Simulation summary

With PBE force theorem, mean field, we obtain for CaMnIrO6 (space group P312) (transition: Néel) a mean-field Néel temperature by the force theorem of 537 K.
Calculations on Ti2Fe2GeAs (space group Pmc2_1) (transition: Néel) with PBE force theorem, mean field yield a mean-field Néel temperature by the force theorem of 759 K.
With PBE force theorem, mean field, we obtain for FeRuIr (space group Amm2) (transition: Néel) a mean-field Néel temperature by the force theorem of 754 K.
With PBE force theorem, mean field, we obtain for FeCrO3 (space group R3c) (transition: Néel) a mean-field Néel temperature by the force theorem of 1239 K.